Simulation summary

1. Pb4 Se5 Sn2 Te1 (P3m1), point defect Sb_Pb (site 1 of 4), on 1 of 12 sublattice sites: HSE06 hybrid DFT calculated widest gap near the Fermi level 0.525 eV, calculated gap between filled and empty levels 0.000 eV